First-principles data

crystal, system, theory, share of the assigned vibration in the band [%]
α-cristobalite SiO2(101) surface with 4.9 single silanol groups per nm², "band of the rock of CH3 bonded to Si (mixed with the antisymmetric Si-C stretch of CH3 bonded to Si; the 2nd highest in wavenumber of 3 such; 2 modes per cell) at the reacting site before the step O-SiMe3* + InMe3 → O-InMe2* + SiMe4 (earlier: SiMe3(NMe2) binds at O-H and loses NMe2 as HNMe2), 1.6 nm² cell", r2SCAN+rVV10, 58